formula	space group	system	method	remark	result
tetragonal CuGa2LiSe4	No. 82	+1.5% strain along [110], no Poisson relaxation	HISS	-	calculated min. direct gap 2.496 eV
trigonal ordered Sc0.5Al0.5N	No. 156	+1% (11-20) biaxial strain	LDA	-	calculated min. direct gap 2.999 eV
rhombohedral Cl6In2NaY	No. 146	-	HSE	-	calculated min. direct gap 4.699 eV; hole effective mass (harmonic mean over directions) 2.245 m_e; Voigt–Reuss–Hill shear modulus 6.14 GPa; VRH-averaged elastic modulus E 16.15 GPa; C11 26.45 GPa; C12 15.91 GPa
tetragonal AgAsO4Zn	No. 82	(001) biaxial strain, ε∥ = +1.5%, ε⊥ = 0	HLE16	-	calculated min. direct gap 3.842 eV
rhombohedral CrF3O3Rb3	No. 146	-	mBJ	-	calculated min. direct gap 3.213 eV
monoclinic ordered GeS1.5Se0.5	No. 6	(100) biaxial strain, ε∥ = +2%, ε⊥ = 0	LDA	doubtful: the gap is so narrow that the bands may be crossed or inverted	calculated min. direct gap 0.262 eV
trigonal Br3K2Rb	No. 164	-	evGW@r²SCAN	-	calculated min. direct gap 7.878 eV
orthorhombic Ga2InSb3	No. 21	-	MN12-SX	doubtful: the gap is so narrow that the bands may be crossed or inverted	calculated min. direct gap 0.131 eV